| Formula | Case | Theory | Remark | Zr 3d5/2 binding energy (referenced to the vacuum level of the adsorbate-free surface, calibrated to one measured line) [eV] |
|---|---|---|---|---|
| hydroxylated monoclinic ZrO2(-111), with 4.5 bridging OH per nm² | Zr atom (in C2H7NOZr; bonded to O and N, and to 3 O of the surface) of the adsorbed product of the step (O)2Zr(NMe2)2* + H2O → (O)2Zr(NMe2)(OH)* + HNMe2 (earlier: Zr(NMe2)4 binds at O-H and loses NMe2 as HNMe2, then the grafted group loses NMe2 as HNMe2 to another O-H), coverage 0.75 per nm² | r2SCAN ΔSCF on r2SCAN+rVV10 geometries | its lab check passed, but had no case like this; its calibration, in a metal, may not carry over; the product may have lower forms; less sure for a transition metal in a compound | 185.76 |